Relaxed structures from a DFT study of interstitial H near the interface of Al2O3 on cation-terminated In0.5Ga0.5As(001)

They can include metastable forms and reference structures, such as a clean host or a free molecule. Learned potentials proposed many of the starting structures, and made any amorphous part.

A periodic cell (Al58As48Ga28H3In28O98, charge +1), relaxed in r2SCAN:
263
Lattice="11.849 0 0 0 11.7451 0 0.4268 0.5867 31.418" pbc="T T T"
In 0.481 0.117 0.048
In 6.55 5.634 0.008
Ga 9.118 3.14 0.093
O 7.901 10.605 0.127
Ga 2.677 3.317 0.226
In 11.455 6.613 0.265
In 6.157 0.075 0.446
Ga 9.002 9.288 0.841
Ga 2.938 9.182 0.855
As 4.407 4.754 1.505
As 7.674 1.822 1.653
As 10.282 4.722 1.655
As 7.562 7.477 1.734
As 1.707 1.675 1.816
As 1.575 7.48 1.821
As 10.576 10.794 1.879
As 4.452 10.646 2.001
In 0.082 3.233 3.1
In 5.954 3.288 3.058
Ga 9.051 0.385 3.211
Ga 3.139 6.103 3.169
Ga 8.912 6.088 3.229
In 6.036 8.98 3.263
In 0.117 9.131 3.299
Ga 3.04 0.37 3.382
As 1.722 4.659 4.612
As 7.671 10.559 4.611
As 4.497 1.823 4.706
As 10.34 1.862 4.702
As 7.553 4.644 4.684
As 4.37 7.615 4.717
As 10.33 7.591 4.658
As 1.719 10.569 4.78
In 6.08 0.274 6.107
In 11.92 0.331 6.138
Ga 3.077 3.256 6.124
In 0.121 6.138 6.09
In 6.009 6.157 6.145
Ga 9.002 9.099 6.104
Ga 8.956 3.248 6.171
Ga 3.071 9.111 6.201
As 1.697 1.806 7.586
As 7.627 1.75 7.638
As 4.42 4.698 7.63
As 10.356 4.707 7.611
As 1.685 7.622 7.608
As 7.635 7.64 7.586
As 4.462 10.59 7.619
As 10.338 10.573 7.6
Ga 3.087 0.364 9.011
Ga 3.037 6.16 9.046
In 11.921 9.081 9.047
Ga 8.997 0.285 9.087
In 6.031 3.237 9.089
In 11.938 3.229 9.09
Ga 8.997 6.18 9.057
In 6.07 9.116 9.06
As 1.645 10.662 10.446
As 1.688 4.729 10.548
As 7.636 4.727 10.548
As 4.481 7.571 10.512
As 10.36 1.741 10.576
As 4.427 1.777 10.557
As 10.347 7.627 10.563
As 7.64 10.565 10.572
Ga 3.318 9.377 11.6
In 6.09 0.36 12.012
Ga 8.993 3.247 12.006
Ga 3.048 3.259 11.988
In 11.88 6.098 12.027
Ga 8.977 9.07 12.03
In 11.945 0.292 12.092
In 6.08 6.165 12.099
H 2.297 8.407 13.015
As 4.438 10.561 13.371
As 7.647 1.842 13.504
As 1.663 1.864 13.478
As 4.429 4.674 13.491
As 10.332 10.5 13.505
As 10.348 4.64 13.568
As 7.684 7.61 13.583
As 1.442 7.411 13.829
Ga 3.058 0.316 14.742
Ga 8.998 0.306 14.895
In 6.011 9.136 14.903
In 5.971 3.202 15.026
Ga 3.108 6.045 15.049
In 11.928 3.219 15.13
Ga 9.018 6.077 15.09
In 11.713 9.049 15.206
As 1.622 10.723 16.211
As 4.504 1.465 16.337
As 7.46 10.786 16.308
As 4.512 7.581 16.398
As 10.372 1.578 16.512
As 7.645 4.55 16.541
As 1.767 4.677 16.547
As 10.339 7.426 16.757
Ga 2.905 9.07 17.419
Ga 8.736 9.131 17.523
Ga 3.08 2.883 17.66
In 6.429 6.451 17.82
In 0.429 0.482 18.046
Ga 8.884 2.823 18.022
O 1.523 8.024 18.143
In 6.089 0.402 18.311
In 0.524 6.196 18.357
O 7.349 8.193 18.404
O 1.629 2.11 18.608
O 7.861 1.499 18.932
O 4.356 3.336 18.945
H 9.655 3.72 19.023
O 2.817 10.041 19.087
O 8.744 10.188 19.131
O 3.371 6.025 19.509
O 4.33 0.718 19.592
Al 1.361 9.002 19.592
O 5.734 10.279 19.679
O 0.747 4.62 19.786
Al 4.586 4.844 19.794
O 6.077 5.839 19.798
Al 7.223 9.319 19.785
O 11.505 9.335 19.824
O 11.678 11.761 19.969
Al 1.169 2.95 20.092
Al 10.202 10.65 20.138
Al 4.044 10.806 20.153
O 11.818 6.957 20.473
Al 4.397 2.251 20.59
Al 8.034 1.477 20.759
O 11.476 2.503 20.819
O 6.295 2.205 20.899
O 2.285 8.325 20.94
Al 3.117 6.818 21.001
O 9.595 0.493 21.12
O 2.626 2.932 21.096
O 7.21 8.22 21.204
Al 0.483 5.512 21.272
Al 11.025 8.342 21.336
O 4.776 4.028 21.378
Al 6.221 6.719 21.371
O 9.609 9.539 21.409
O 8.587 3.101 21.503
Al 11.442 0.855 21.653
O 3.21 10.619 21.796
Al 6.732 3.691 21.916
O 7.365 11.921 21.92
Al 10.314 3.289 21.95
O 2.15 5.665 22
O 4.572 6.93 21.985
O 4.329 1.187 22.171
O 10.98 4.91 22.244
O 1.275 0.926 22.388
Al 3.094 4.08 22.445
O 6.95 5.441 22.363
O 9.921 7.391 22.467
Al 8.52 8.554 22.501
O 0.361 9.055 22.515
Al 2.179 9.247 22.469
Al 6.007 1.081 22.62
Al 8.999 11.494 22.817
Al 2.894 12.099 22.827
O 10.882 11.439 23.034
O 11.035 2.306 23.244
O 6.539 2.694 23.363
Al 10.298 6.035 23.501
O 1.627 3.747 23.607
O 2.905 8.098 23.632
O 4.187 4.746 23.702
O 8.576 9.964 23.672
Al 1.073 2.058 23.798
Al 3.831 6.556 23.812
O 7.632 7.686 23.833
Al 11.83 10.222 23.818
O 8.853 1.173 23.952
Al 7.285 5.991 24.054
O 1.818 10.334 24.063
O 8.969 5.175 24.241
O 6.191 0.456 24.38
O 2.824 1.286 24.36
O 11.782 6.362 24.438
Al 7.347 1.778 24.613
Al 1.209 5.107 24.732
O 5.317 6.807 24.726
Al 10.337 1.671 24.9
Al 8.199 8.935 25.1
Al 2.429 8.98 25.097
O 12.116 1.445 25.235
Al 5.065 4.63 25.244
O 11.045 9.549 25.236
O 6.822 4.775 25.253
O 2.658 5.941 25.253
O 6.379 9.538 25.39
O 9.499 7.556 25.55
Al 8.561 4.136 25.71
Al 11.43 7.766 25.706
O 10.262 3.352 25.777
Al 3.718 1.45 25.887
Al 5.423 8.153 25.892
Al 6.099 11.215 25.855
O 4.656 3.01 25.968
O 7.852 2.516 26.079
O 1.271 8.311 26.213
O 3.755 8.749 26.214
O 9.771 0.49 26.269
O 1.062 4.298 26.31
O 4.593 11.79 26.543
O 8.614 9.691 26.698
Al 10.308 10.499 26.7
Al 0.763 1.041 26.843
O 4.56 5.348 26.903
Al 2.647 5.098 27.023
O 2.418 1.481 27.126
Al 11.443 3.66 27.087
Al 9.401 6.642 27.055
O 11.165 6.559 27.05
O 6.596 7.463 27.079
O 12.118 11.167 27.062
O 6.968 12.043 27.204
O 8.752 5.03 27.257
Al 8.483 1.262 27.366
Al 2.623 8.089 27.597
Al 4.886 3.652 27.74
O 11.573 2.064 27.871
O 1.943 6.445 27.984
Al 7.65 8.825 28.035
Al 5.624 6.322 28.125
O 3.131 3.802 28.211
O 10.839 9.444 28.211
Al 12.132 6.199 28.448
O 4.189 7.551 28.407
O 6.075 9.704 28.437
Al 5.435 12.092 28.354
O 4.94 2.081 28.473
O 8.841 2.65 28.547
O 6.297 4.602 28.477
O 8.884 7.453 28.467
Al 12.227 10.41 28.621
Al 8.043 4.206 28.72
O 11.768 4.489 28.685
O 1.976 9.515 28.691
Al 3.106 1.945 28.757
O 9.254 12.032 28.811
O 3.731 11.894 29.147
Al 10.562 1.416 29.222
Al 5.211 8.559 29.428
Al 10.009 8.466 29.46
O 8.45 9.486 29.529
O 6.208 7.109 29.741
O 11.449 7.175 29.679
O 11.763 11.772 29.718
Al 3.039 10.466 29.76
Al 8.093 11.147 29.785
O 6.537 12.017 29.83
O 1.747 2.132 29.922
Al 0.657 3.534 30.016
O 8.349 4.746 30.433
O 10.912 2.675 30.572
O 4.198 9.376 30.585
H 4.158 3.27 30.684
O 1.502 4.655 31.065
O 10.485 8.818 31.178
O 2.154 10.779 31.248

A periodic cell (Al58As48Ga28H3In28O98, charge +1), relaxed in r2SCAN:
263
Lattice="11.849 0 0 0 11.7451 0 0.4268 0.5867 31.418" pbc="T T T"
In 0.473 0.113 0.045
In 6.538 5.622 0.007
Ga 9.11 3.133 0.095
O 7.89 10.598 0.128
Ga 2.667 3.307 0.23
In 11.446 6.603 0.267
In 6.146 0.065 0.446
Ga 8.988 9.278 0.841
Ga 2.924 9.171 0.853
As 4.395 4.739 1.51
As 7.662 1.812 1.655
As 10.268 4.715 1.658
As 7.541 7.47 1.73
As 1.692 1.665 1.819
As 1.563 7.469 1.827
As 10.562 10.785 1.88
As 4.437 10.636 2
In 0.062 3.219 3.103
In 5.938 3.269 3.065
Ga 9.034 0.37 3.216
Ga 3.122 6.083 3.175
Ga 8.887 6.078 3.223
In 6.016 8.968 3.265
In 0.1 9.121 3.302
Ga 3.021 0.352 3.383
As 1.704 4.636 4.62
As 10.297 7.583 4.65
As 7.646 10.546 4.618
As 4.477 1.8 4.711
As 10.323 1.847 4.708
As 7.534 4.632 4.686
As 4.351 7.599 4.72
As 1.702 10.554 4.787
In 6.048 0.248 6.124
In 11.903 0.319 6.147
Ga 3.05 3.216 6.136
In 0.084 6.122 6.067
In 5.988 6.142 6.148
Ga 8.976 9.087 6.11
Ga 8.933 3.234 6.172
Ga 3.048 9.085 6.207
As 7.598 1.74 7.64
As 1.691 1.758 7.618
As 4.39 4.682 7.624
As 10.345 4.687 7.608
As 1.617 7.618 7.59
As 7.616 7.618 7.6
As 4.441 10.548 7.646
As 10.313 10.562 7.601
Ga 2.935 6.106 8.997
Ga 3.053 0.288 9.073
Ga 8.974 0.275 9.086
In 5.979 3.206 9.09
In 11.929 3.208 9.089
Ga 9.021 6.189 9.054
In 6.087 9.112 9.091
In 11.896 9.1 9.076
As 4.199 7.741 10.389
As 7.675 4.665 10.502
As 1.624 10.606 10.529
As 4.412 1.737 10.568
As 10.354 1.721 10.568
As 1.653 4.709 10.565
As 10.358 7.602 10.582
As 7.637 10.563 10.598
H 4.831 6.766 11.38
In 6.057 0.324 12.045
Ga 3.041 3.234 11.97
Ga 9.028 3.215 12.011
Ga 2.911 9.132 12.001
Ga 9.012 9.077 12.022
In 11.936 0.294 12.091
In 11.942 6.154 12.102
In 6.427 5.86 12.41
As 4.396 10.521 13.355
As 7.64 1.835 13.501
As 1.672 1.856 13.489
As 4.41 4.652 13.515
As 10.336 10.509 13.519
As 10.367 4.652 13.563
As 1.663 7.663 13.566
As 7.745 7.676 13.666
Ga 3.081 0.296 14.747
Ga 9.002 0.315 14.903
In 5.969 9.174 14.932
Ga 3.073 6.168 14.962
In 5.978 3.181 15.063
In 11.944 3.234 15.13
Ga 9.084 6.084 15.134
In 11.817 9.013 15.103
As 1.623 10.733 16.212
As 7.472 10.793 16.315
As 4.499 1.463 16.354
As 4.514 7.584 16.412
As 10.384 1.593 16.509
As 7.664 4.561 16.543
As 1.791 4.734 16.492
As 10.419 7.461 16.735
Ga 2.917 9.094 17.422
Ga 8.774 9.14 17.51
Ga 3.084 2.927 17.638
In 6.444 6.461 17.817
In 0.442 0.497 18.041
Ga 8.9 2.831 18.024
O 1.543 8.041 18.151
In 6.106 0.407 18.314
In 0.562 6.206 18.348
O 7.392 8.192 18.393
O 1.63 2.147 18.582
O 7.875 1.509 18.932
O 4.357 3.355 18.937
H 9.668 3.732 19.024
O 2.83 10.059 19.093
O 8.766 10.197 19.122
O 3.369 6.038 19.511
O 4.351 0.725 19.597
Al 1.374 9.018 19.597
O 5.751 10.279 19.673
O 0.753 4.635 19.779
Al 4.589 4.86 19.791
O 6.079 5.855 19.794
Al 7.246 9.322 19.772
O 11.518 9.352 19.83
O 11.689 11.779 19.965
Al 1.175 2.965 20.081
Al 10.216 10.663 20.136
Al 4.063 10.813 20.156
O 11.831 6.973 20.474
Al 4.405 2.266 20.583
Al 8.044 1.489 20.759
O 11.487 2.517 20.817
O 6.304 2.219 20.895
O 2.297 8.342 20.945
Al 3.121 6.83 21.004
O 9.605 0.505 21.12
O 2.63 2.941 21.087
O 7.222 8.227 21.196
Al 0.489 5.525 21.267
Al 11.035 8.354 21.336
O 4.78 4.039 21.372
Al 6.227 6.731 21.369
O 9.616 9.552 21.407
O 8.596 3.112 21.502
Al 11.451 0.868 21.653
O 3.227 10.63 21.803
Al 10.324 3.3 21.947
Al 6.74 3.702 21.914
O 7.372 11.933 21.917
O 2.155 5.674 22
O 4.578 6.939 21.985
O 4.336 1.208 22.17
O 10.986 4.921 22.241
O 1.283 0.934 22.388
Al 3.099 4.088 22.44
O 6.955 5.451 22.36
O 9.929 7.402 22.466
Al 8.527 8.563 22.497
O 0.369 9.066 22.517
Al 2.188 9.26 22.474
Al 6.014 1.094 22.616
Al 9.007 11.501 22.813
Al 2.905 12.114 22.823
O 10.89 11.448 23.035
O 11.042 2.313 23.239
O 6.547 2.703 23.36
Al 10.302 6.044 23.498
O 1.633 3.753 23.605
O 2.912 8.105 23.634
O 4.191 4.751 23.699
O 8.58 9.972 23.67
Al 1.08 2.064 23.798
Al 3.837 6.562 23.811
O 7.636 7.694 23.828
Al 11.836 10.23 23.82
O 8.858 1.179 23.949
Al 7.287 5.999 24.052
O 1.823 10.339 24.068
O 8.973 5.183 24.239
O 6.195 0.464 24.376
O 2.829 1.293 24.359
O 11.785 6.368 24.437
Al 7.352 1.784 24.61
Al 1.213 5.113 24.73
O 5.323 6.813 24.725
Al 10.341 1.675 24.896
Al 8.203 8.941 25.097
Al 2.432 8.985 25.099
O 12.12 1.45 25.233
Al 5.069 4.631 25.242
O 11.048 9.553 25.236
O 6.827 4.78 25.25
O 2.662 5.945 25.252
O 6.382 9.543 25.389
O 9.501 7.561 25.55
Al 8.564 4.14 25.706
Al 11.433 7.771 25.706
O 10.265 3.355 25.773
Al 3.72 1.454 25.887
Al 5.425 8.158 25.892
Al 6.1 11.221 25.85
O 4.66 3.012 25.967
O 7.855 2.52 26.079
O 1.274 8.314 26.214
O 3.758 8.753 26.216
O 9.773 0.493 26.266
O 1.065 4.302 26.308
O 4.594 11.792 26.541
O 8.616 9.695 26.697
Al 10.309 10.502 26.699
Al 0.763 1.044 26.843
O 4.563 5.35 26.901
Al 2.649 5.102 27.021
O 11.167 6.563 27.049
O 2.419 1.484 27.125
Al 11.445 3.663 27.084
Al 9.403 6.644 27.053
O 6.597 7.466 27.079
O 12.119 11.17 27.062
O 6.968 12.046 27.201
O 8.756 5.031 27.255
Al 8.483 1.263 27.362
Al 2.624 8.091 27.597
Al 4.887 3.654 27.738
O 11.573 2.068 27.869
O 1.944 6.447 27.984
Al 7.651 8.827 28.034
Al 5.625 6.323 28.122
O 3.133 3.805 28.211
O 10.84 9.444 28.212
Al 12.133 6.201 28.446
O 4.189 7.552 28.406
O 6.076 9.705 28.441
Al 5.434 12.093 28.351
O 4.939 2.082 28.472
O 8.848 2.65 28.545
O 6.299 4.602 28.474
O 8.885 7.454 28.465
Al 12.227 10.412 28.621
Al 8.045 4.205 28.717
O 11.768 4.491 28.683
O 1.976 9.518 28.689
Al 3.106 1.948 28.757
O 9.25 12.031 28.809
O 3.73 11.895 29.148
Al 10.554 1.422 29.217
Al 5.211 8.558 29.429
Al 10.009 8.466 29.459
O 8.451 9.487 29.527
O 6.205 7.106 29.742
O 11.451 7.176 29.679
O 11.756 11.774 29.716
Al 3.038 10.466 29.76
Al 8.089 11.147 29.783
O 6.535 12.019 29.829
O 1.743 2.132 29.92
Al 0.651 3.533 30.015
O 8.343 4.74 30.434
O 10.906 2.675 30.572
O 4.194 9.373 30.586
H 4.148 3.255 30.69
O 1.495 4.65 31.069
O 10.474 8.806 31.183
O 2.146 10.773 31.246

A periodic cell (Al58As48Ga28H3In28O98, charge +1), relaxed in r2SCAN:
263
Lattice="11.849 0 0 0 11.7451 0 0.4268 0.5867 31.418" pbc="T T T"
In 0.479 0.114 0.046
In 6.55 5.628 0.008
Ga 9.118 3.135 0.095
O 7.899 10.601 0.126
Ga 2.677 3.31 0.225
In 11.461 6.61 0.263
In 6.157 0.07 0.445
Ga 9 9.282 0.838
Ga 2.934 9.176 0.856
As 4.405 4.745 1.506
As 7.674 1.814 1.658
As 10.29 4.717 1.65
As 7.564 7.471 1.735
As 1.706 1.667 1.816
As 1.573 7.474 1.83
As 10.572 10.787 1.88
As 4.452 10.638 2
In 0.08 3.223 3.101
In 5.947 3.275 3.061
Ga 9.049 0.372 3.217
Ga 3.139 6.092 3.174
Ga 8.923 6.08 3.221
In 6.034 8.971 3.263
In 0.11 9.127 3.305
Ga 3.037 0.357 3.381
As 1.721 4.642 4.62
As 7.668 10.545 4.619
As 4.49 1.805 4.711
As 10.345 1.847 4.706
As 7.565 4.631 4.667
As 4.368 7.605 4.719
As 10.327 7.582 4.667
As 1.716 10.56 4.785
In 6.068 0.253 6.116
Ga 3.067 3.228 6.135
In 0.133 6.137 6.09
In 6.038 6.157 6.121
Ga 8.994 9.085 6.119
In 11.924 0.323 6.153
Ga 8.95 3.231 6.162
Ga 3.065 9.098 6.206
As 7.63 1.73 7.632
As 1.696 1.782 7.634
As 4.465 4.673 7.588
As 10.337 4.716 7.595
As 1.691 7.608 7.624
As 7.609 7.647 7.609
As 4.446 10.574 7.629
As 10.345 10.552 7.608
Ga 3.159 6.186 8.995
Ga 3.062 0.291 9.072
Ga 8.989 0.262 9.085
In 6.031 3.205 9.086
In 11.855 3.194 9.07
Ga 8.958 6.155 9.053
In 6.015 9.099 9.105
In 11.95 9.1 9.077
As 1.881 4.56 10.382
As 7.613 4.714 10.548
As 10.297 7.652 10.533
As 1.668 10.586 10.54
As 4.45 1.722 10.557
As 10.335 1.717 10.595
As 4.434 7.592 10.57
As 7.616 10.561 10.568
H 1.269 5.571 11.35
Ga 3.007 9.072 11.941
In 6.061 0.299 12.047
Ga 3.124 3.175 12.031
Ga 8.951 3.227 11.992
Ga 8.935 9.088 12.037
In 11.941 0.263 12.087
In 6.054 6.164 12.083
In 11.58 6.449 12.419
As 4.39 10.51 13.362
As 1.66 1.838 13.485
As 7.622 1.828 13.508
As 4.423 4.677 13.498
As 10.315 10.501 13.511
As 10.288 4.585 13.622
As 7.654 7.607 13.589
As 1.684 7.701 13.585
Ga 3.078 0.291 14.75
Ga 8.993 0.313 14.903
In 5.989 9.162 14.911
In 5.963 3.209 15.037
Ga 3.047 6.12 14.958
Ga 8.974 6.079 15.125
In 11.8 9.047 15.133
In 11.963 3.221 15.153
As 1.624 10.74 16.23
As 4.499 1.475 16.342
As 7.46 10.791 16.314
As 4.494 7.582 16.379
As 10.372 1.592 16.51
As 1.774 4.734 16.52
As 7.617 4.557 16.569
As 10.375 7.45 16.705
Ga 2.906 9.074 17.42
Ga 8.756 9.139 17.51
Ga 3.081 2.918 17.643
In 6.399 6.475 17.82
In 0.428 0.501 18.048
Ga 8.887 2.835 18.026
O 1.523 8.032 18.148
In 6.093 0.411 18.309
In 0.501 6.215 18.347
O 7.373 8.193 18.394
O 1.624 2.145 18.585
O 7.868 1.507 18.932
O 4.354 3.348 18.941
H 9.662 3.733 19.023
O 2.829 10.041 19.091
O 8.759 10.191 19.125
O 3.381 6.037 19.509
O 4.338 0.721 19.595
Al 1.367 9.011 19.595
O 5.745 10.28 19.675
O 0.747 4.638 19.775
Al 4.591 4.852 19.794
O 6.08 5.849 19.8
Al 7.237 9.322 19.775
O 11.513 9.349 19.832
O 11.684 11.775 19.97
Al 1.17 2.969 20.081
Al 10.209 10.66 20.138
Al 4.056 10.808 20.153
O 11.81 6.968 20.47
Al 4.398 2.259 20.585
Al 8.038 1.485 20.759
O 11.482 2.516 20.815
O 6.298 2.213 20.897
O 2.285 8.33 20.945
Al 3.121 6.825 21
O 9.6 0.503 21.12
O 2.625 2.94 21.088
O 7.217 8.226 21.2
Al 0.484 5.524 21.264
Al 11.027 8.353 21.339
O 4.777 4.033 21.376
Al 6.224 6.728 21.372
O 9.61 9.551 21.41
O 8.59 3.109 21.502
Al 11.447 0.867 21.655
O 3.219 10.623 21.799
Al 10.318 3.298 21.947
Al 6.734 3.698 21.915
O 7.368 11.929 21.919
O 2.151 5.671 21.995
O 4.575 6.937 21.988
O 4.33 1.198 22.17
O 10.983 4.919 22.241
O 1.28 0.932 22.388
Al 3.095 4.086 22.441
O 6.952 5.447 22.363
O 9.924 7.401 22.469
Al 8.521 8.562 22.5
O 0.364 9.061 22.519
Al 2.182 9.253 22.472
Al 6.009 1.089 22.617
Al 9.003 11.499 22.814
Al 2.899 12.105 22.825
O 10.886 11.446 23.036
O 11.039 2.31 23.238
O 6.542 2.7 23.361
Al 10.301 6.042 23.499
O 1.631 3.752 23.606
O 2.908 8.102 23.634
O 4.188 4.751 23.7
O 8.577 9.97 23.674
Al 1.079 2.062 23.798
Al 3.835 6.561 23.812
O 7.633 7.691 23.831
Al 11.833 10.228 23.82
O 8.855 1.178 23.95
Al 7.288 5.996 24.054
O 1.821 10.338 24.066
O 8.972 5.18 24.241
O 6.192 0.461 24.378
O 2.828 1.29 24.36
O 11.785 6.366 24.437
Al 7.349 1.782 24.611
Al 1.212 5.112 24.731
O 5.32 6.81 24.728
Al 10.34 1.672 24.895
Al 8.202 8.939 25.1
Al 2.431 8.985 25.099
O 12.119 1.449 25.233
Al 5.068 4.633 25.242
O 11.047 9.552 25.237
O 6.826 4.778 25.252
O 2.662 5.943 25.254
O 6.381 9.541 25.391
O 9.5 7.559 25.551
Al 8.564 4.138 25.707
Al 11.433 7.77 25.706
O 10.265 3.353 25.773
Al 3.72 1.453 25.886
Al 5.425 8.155 25.894
Al 6.101 11.219 25.852
O 4.659 3.012 25.967
O 7.854 2.518 26.079
O 1.274 8.314 26.215
O 3.757 8.752 26.216
O 9.774 0.491 26.265
O 1.065 4.3 26.309
O 4.595 11.791 26.542
O 8.617 9.693 26.699
Al 10.31 10.501 26.7
Al 0.765 1.043 26.842
O 4.564 5.349 26.903
Al 2.65 5.1 27.022
O 11.168 6.56 27.048
O 2.42 1.483 27.125
Al 11.444 3.661 27.084
Al 9.403 6.642 27.054
O 6.599 7.464 27.081
O 12.12 11.169 27.061
O 6.97 12.043 27.202
O 8.757 5.029 27.256
Al 8.485 1.262 27.362
Al 2.626 8.09 27.597
Al 4.889 3.653 27.738
O 11.575 2.067 27.869
O 1.946 6.446 27.984
Al 7.653 8.825 28.036
Al 5.627 6.322 28.124
O 3.134 3.803 28.211
O 10.842 9.444 28.211
Al 12.135 6.199 28.445
O 4.192 7.552 28.406
O 6.079 9.704 28.442
Al 5.437 12.092 28.352
O 4.942 2.081 28.471
O 8.849 2.648 28.546
O 6.301 4.601 28.476
O 8.887 7.452 28.466
Al 12.229 10.412 28.621
Al 8.047 4.204 28.719
O 11.77 4.49 28.684
O 1.977 9.517 28.691
Al 3.108 1.946 28.756
O 9.255 12.029 28.807
O 3.733 11.894 29.148
Al 10.557 1.42 29.218
Al 5.213 8.558 29.429
Al 10.013 8.465 29.459
O 8.454 9.485 29.529
O 6.208 7.106 29.743
O 11.455 7.176 29.677
O 11.761 11.773 29.716
Al 3.041 10.466 29.761
Al 8.093 11.145 29.782
O 6.54 12.019 29.829
O 1.748 2.131 29.921
Al 0.657 3.532 30.014
O 8.349 4.74 30.435
O 10.912 2.675 30.572
O 4.197 9.373 30.586
H 4.16 3.261 30.686
O 1.504 4.651 31.064
O 10.486 8.812 31.179
O 2.154 10.776 31.249
